Simulation summary

RPBE predicts that Cu(111) with a 1 ML pseudomorphic Al cap (remark: the added element's arrangement is assumed) has an electron work function of 3.9 eV.